An O atom (bonded to 3 Ga; 1.96 Å from the defect) at interstitial H (charge +1; as a hydroxyl; nearest metals Ga at 2.4 Å, Ga at 2.5 Å, Ga at 2.6 Å, Ga at 2.8 Å and Ga at 3.1 Å) in In-Ga-O in the amorphous phase (In:Ga at. ratio 1:5) was studied in DFT-r2SCAN (remark: such values missed their lab check; a learned potential made the glass; includes a lasting rearrangement of the glass), where its electric quadrupole coupling constant C_Q of the O-17 nucleus equals 5.38 MHz and its asymmetry η_Q of the quadrupole coupling tensor equals 0.07. Within r2SCAN+rVV10, the band of the antisymmetric Ru-C stretch of CH bonded to two C and Ru (mixed with the skeletal bend at CH bonded to two C and Ru; 2 modes per cell) at the reacting site after the step RuCp2 → Ru(C5H5)* + C5H5* on Ru(0001)-(2×2)-O (hcp hollow, 1/4 ML) (1.0 nm² cell) (remark: such values missed their lab check in r2SCAN+rVV10; the product may have lower forms) is found to have an ω_harm (intensity-weighted mean) of 384 cm-1 and a harmonic frequency with H replaced by D of 362 cm-1. Within LC-ωPBE-D3(BJ)/SMD//B3LYP-D4, the aqueous oxidation of the Ge-Si bond of GeH(SiH3)2-SiH3 (a cluster model of SiGe) by ClO⁻ (3 further explicit waters, etchant at 1 mol/L, multistep oxidation) (remark: this method missed its lab check; only the oxidant's O transfer was searched, and its Cl transfer may be much faster; ωB97M-V's barriers for Ge and SiGe are far above those from measured etch rates) is found to have a Gibbs free energy barrier at 25 °C (largest rise from the reactants or any preceding minimum) of 70.9 kJ mol⁻¹ and a log10(k_Eyring/s⁻¹) per bond at 25 °C with 1 mol/L etchant of 0.4. Within r2SCAN+rVV10, tungsten diselenide (space group P6₃/mmc, no. 194) (2H polytype, in shear on (0001) along [1-100], other stresses relaxed) is found to have a small-strain shear modulus of 15.9 GPa. An O atom (bonded to 2 In and 1 Ga; to 2 In and 2 Ga without the defect; 2.03 Å from the defect) at an O vacancy (charge 0; the missing O was bonded to 3 In and 1 Ga; nearest metals In at 2.0 Å, In at 2.1 Å, In at 2.1 Å, Ga at 2.3 Å and Ga at 4.0 Å) in In-Ga-O in the amorphous phase (In:Ga at. ratio 2:1) was studied in DFT-r2SCAN (remark: not checked against measurements; a learned potential made the glass; it may ionize in a larger cell; with the core hole its sign may differ), where its initial-state O 1s core-level binding energy shift relative to the O average in the defect-free film equals 0.06 eV and its O 1s binding energy shift in the initial-state approximation, relative to the same atom without the defect equals -0.03 eV. Sc on Si's site in Si2N2O (space group Cmc21) (charge +1, spin 1, about C1 symmetry, nucleus: Si with 1 O at 1.59 Å and 3 N at 1.70 to 1.73 Å, 4.38 Å from the atom with the most spin) was studied in DFT-HSE06, where its spin-up minus spin-down electron count in the atom's Voronoi cell equals -0.005 electrons, its atomic s spin population ρ_s (PAW sphere) equals -0.003 electrons, its spin-up minus spin-down p occupation in the atom's PAW sphere equals -0.009 electrons and its integrated d spin density inside the atomic PAW sphere equals 0.001 electrons. Within DD-PBE0 on HSE06 geometries, substitutional S paired with substitutional N in diamond (carbon) (charge 0, spin 1/2, about Cs symmetry, nucleus: S with 3 C at 1.67 to 1.77 Å, part of the defect and with the most spin) (remark: this charge is never the stable one) is found to have a ³³S nuclear quadrupole coupling constant of 33.4 MHz and a spin-up minus spin-down electron count in the atom's Voronoi cell of 0.262 electrons. The band of the antisymmetric Hf-O stretch of O bonded to three Hf (mixed with the skeletal bend at Hf bonded to Cl and four O; Hf-O stretch of O bonded to two Hf; the 2nd highest in wavenumber of 3 such; one mode per cell) at the reacting site after the step O-H* + (O)2HfCl2* → (O)3HfCl* + HCl (earlier: HfCl4 binds at O-H and loses Cl as HCl, then the grafted group loses Cl as HCl to another O-H; one surface proton had also moved) on hydroxylated (001)-oriented monoclinic HfO₂ surface with 7.6 × 10¹⁴ bridging OH/cm² (1.1 nm² cell) was studied in DFT-PBEsol (remark: not checked against measurements; the product may have lower forms; less sure, as it couples to atoms that were held), where its I_IR per cell (E ⊥ surface) equals 10 km/mol. the reaction Cu(hfac)(vtms)* → Cu(hfac)* + vtms* on Al-terminated θ-CuAl2(001) precovered with 5.5 C2H5 per nm² (1.83 nm² cell, hfac: hexafluoroacetylacetonate, vtms: vinyltrimethylsilane, SiC5H12) was studied in harmonic transition-state theory on optB88-vdW//rev-vdW-DF2 (remark: the same calculation in rev-vdW-DF2 missed its lab check on clean surfaces' barriers; the surface itself rearranges; it may split as it lands; no saddle was found on the path; may be too fast, as any rise to the separated fragments isn't counted), where its log10(k_f/s⁻¹) at 200 °C equals 1.6, its log10(k_f/s⁻¹) at 300 °C equals 4.0 and its log10(k_f/s⁻¹) at 400 °C equals 5.6. An O atom (bonded to 1 In and 3 Zn; 2.72 Å from the defect) at an O vacancy holding one H (charge +1; as H on metal; the missing O was bonded to 3 In; nearest metals In at 1.9 Å, In at 2.3 Å, In at 2.6 Å, Zn at 3.3 Å and Zn at 3.3 Å) in In-Zn-O in the amorphous phase (In:Zn at. ratio 1:1) was studied in HSE06 on r2SCAN geometries (remark: such values missed their lab check; a learned potential made the glass; includes a lasting rearrangement of the glass), where its electric quadrupole coupling constant C_Q of the O-17 nucleus equals 1.22 MHz. An O atom (neighbours Ga at 1.79 Å (which has 4 O), Zn at 1.92 Å (4 O), Zn at 1.93 Å (4 O)) in Ga-Zn-O in the amorphous phase (Ga:Zn at. ratio 1:5) (defect-free, quenched sample 2, 1 eV broadening, energy scale calibrated to ZnO's measured peak) was studied in LAK with a full core hole on r2SCAN geometries (remark: not checked against measurements; a learned potential made the glass), where its σ_peak (O K-edge absorption, 1st of 2 peaks) equals 1.05 Mb and its absolute height of the 2nd of 2 peaks in the oxygen K-edge absorption spectrum equals 0.43 Mb. An Au dopant on a Zr site in monoclinic zirconia (space group P2₁/c, no. 14) (net spin 1 μB at charge -2 and 0 μB at charge -3, in a metastable form at charge -2) was studied in HSE06 + one-dimensional multiphonon theory (remark: it has rearranged away from the named sites; one vibration describes it poorly; the host also self-traps holes; other routes probably dominate; depends on where the coupling is taken; such values missed their lab check badly, and real capture can be far faster), where its hole capture cross-section σ_p at room temperature via direct multiphonon emission, defect charge q = -3 before capture equals 1.2e-17 cm², its hole capture cross-section σ_p at 150 K via direct multiphonon emission, defect charge q = -3 before capture equals 8.7e-18 cm², its hole capture cross-section σ_p at 450 K via direct multiphonon emission, defect charge q = -3 before capture equals 3e-17 cm², its hole capture coefficient C_p at room temperature by direct multiphonon capture, initial charge state -3 equals 7.6e-11 cm³/s and its activation energy of the hole capture cross section near 300 K for charge state -3 equals 0.04 eV. A Ga atom (bonded to 4 O; 3.16 Å from the defect) at interstitial H (charge -1; as H on metal; nearest metals Ga at 1.7 Å, Zn at 1.9 Å, Ga at 2.5 Å, Ga at 2.6 Å and Ga at 3.2 Å) in amorphous InGaZnO_x (In/Ga/Zn molar ratio 1/4/1) was studied in DFT-r2SCAN (remark: not checked against measurements; a learned potential made the glass; usually not the lowest form at this charge; without the cell's charged background, about 0.2 eV higher per unit of positive charge; with the core hole its sign may differ), where its initial-state Ga 1s core-level binding energy shift relative to the Ga average in the defect-free film equals -0.07 eV and its Ga 1s binding energy shift in the initial-state approximation, relative to the same atom without the defect equals -0.18 eV. Within DFT-r2SCAN, an O atom (bonded to 3 In; 3.25 Å from the defect) at interstitial H (charge +1; as a hydroxyl; nearest metals Ga at 2.5 Å, In at 2.6 Å, In at 2.8 Å, In at 3.1 Å and In at 3.3 Å) in amorphous In-Ga-Zn oxide (In:Ga:Zn = 3:2:1) (remark: not checked against measurements; a learned potential made the glass; without the cell's charged background, about 0.2 eV higher per unit of positive charge; with the core hole its sign may differ) is found to have an initial-state O 1s core-level binding energy shift relative to the O average in the defect-free film of 0.00 eV and an O 1s binding energy shift in the initial-state approximation, relative to the same atom without the defect of 0.14 eV. Within DFT-r2SCAN, a Zn atom (bonded to 4 O; 3.16 Å from the defect) at interstitial H (charge -1; as H on metal; nearest metals Ga at 1.6 Å, Ga at 2.4 Å, Zn at 3.0 Å, Zn at 3.2 Å and Zn at 3.3 Å) in Ga-Zn-O in the amorphous phase (Ga:Zn at. ratio 1:2) (remark: such values missed their lab check; a learned potential made the glass; usually not the lowest form at this charge; includes a lasting rearrangement of the glass) is found to have an electric quadrupole interaction constant C_Q(⁶⁷Zn) of 15.3 MHz and an asymmetry η_Q of the quadrupole coupling tensor of 0.30. Within HSE06 at r2SCAN's lattice, a N dopant on an O site paired with a Mg dopant on a Ti site in anatase titanium dioxide (charge 0, C1 symmetry) is found to have a bond length r(N–O) in the defect centre of 1.353 Å. One excess Sn atom in tungsten disilicide (space group I4/mmm, no. 139) (having taken the site of one Si, which it pushed off) was studied in DFT-r2SCAN, where its magnetic moment on the Sn atom equals 0 μB, its V_rel equals 28.0 Å3, its d_min(Sn-W) equals 2.69 Å and its d_min(Sn-Si) equals 2.71 Å. Within rev-vdW-DF2//r2SCAN+rVV10, the etch step (*Ge)(*GeH)2Ge(OH) + H2O(g) + NH3(g) → (*GeH)2Ge(OH)2 + *GeH + NH3(g) (H2O breaking the Ge-Ge back bond, with NH3 as the proton's relay) on H/Ge(110) at a coverage of one H on every top-layer Ge atom (1.36 nm² cell) (remark: r2SCAN+rVV10 missed its lab check on barriers; a higher saddle may lie on the way; the saddle covers only a later part of the step) is found to have an activation energy from the adsorbed state of 1.74 eV and an E_TS (relative to separated reactants) of 0.89 eV. Within r2SCAN+rVV10, py adsorbed on a clean niobium (110) surface (py = pyridine) (coverage 0.81 per nm², intact) is found to have a net Bader charge of the adsorbate of -1.83 e and a change in work function on adsorption (ΔΦ) of -0.66 eV. Within RPBE + transition-state theory with a kT/h prefactor, a gallium dangling bond back-bonded to three nitrogen atoms near the interface of Al₂O₃ with the (0001) surface of Al₀.₂₅Ga₀.₇₅N (0.9 Å into the Al0.25Ga0.75N from interface 1, the Ga face, (0001), of Al0.25Ga0.75N against Al2O3, total charge 0, reaction: Ga-H → bare Ga + H on a nearby anion) (remark: one path at one site in one model; not checked against measurements) is found to have a log10 k_f (k_f in s⁻¹, ZPE-corrected) at 125 °C of -15.2, a log10 k_f (k_f in s⁻¹, ZPE-corrected) at 400 °C of -3.5, a log10(k_rev/s⁻¹) with zero-point energy correction at 125 °C of 5.8 and a log10(k_rev/s⁻¹) with zero-point energy correction at 400 °C of 9.0. Within DFT-HSE06, paired Re_Mo and O_Te substitutionals at adjacent sites in free-standing monolayer 2H-MoTe₂ (remark: such values missed their lab check) is found to have a (+/0) charge transition level above the VBM of 0.63 eV, a (+/0) charge transition level below the CBM of 0.94 eV, a (+1/0) charge transition level relative to the vacuum level of -4.58 eV, a (0/-) charge transition level above the VBM of 1.39 eV, a (0/-) charge transition level below the CBM of 0.18 eV and a (0/-1) charge transition level relative to the vacuum level of -3.83 eV. Within HSE06 on r2SCAN geometries, F-doped rutile GeO₂ (P42/mnm) with 3.12% of the O sites substituted (2.2×10²¹ cm⁻³) (periodic array of neutral dopants, at the undoped r2SCAN lattice, no spin-orbit coupling) (remark: not checked against measurements) is found to have an E_F − E_C (rigid-band approximation, undoped host at the same electron concentration) of 1.595 eV and a Fermi-level DOS of the undoped crystal in the rigid-band approximation (RBA) at the same electron density n of 2.9e+21 per eV per cm³. Within DFT-r2SCAN, an O vacancy holding one H in amorphous In-Ga-Sn oxide (In:Ga:Sn = 1:1:1) (remark: a learned potential made the glass; not checked against measurements; in r2SCAN it would probably ionise first at some sites) is found to have a σ(E_m,min) over sites, metal-bound H → OH, q = +1 of 0.49 eV. An O atom (bonded to 3 In and 1 Ga; 2.88 Å from the defect) at an O vacancy with one H 3.6 Å away (charge -1; as H on metal; the missing O was bonded to 3 In and 1 Zn; the metals nearest to the vacant site are In at 1.7 Å, In at 2.0 Å, In at 2.3 Å, In at 3.5 Å and In at 3.9 Å) in amorphous InGaZnO_x (In/Ga/Zn molar ratio 10/1/1) was studied in HSE06 on r2SCAN geometries (remark: such values missed their lab check; a learned potential made the glass; it may ionize in a larger cell; metals trap two of the electrons, and in HSE06 such forms are almost never as stable as charge +1), where its electric quadrupole coupling constant C_Q of the O-17 nucleus equals -3.38 MHz.